Q: What does ωB97X-D3(BJ) give for gaseous SiMe3(OEt) (name: ethoxytrimethylsilane)?
A: The largest carbon–silicon–oxygen bond angle is 110 degrees.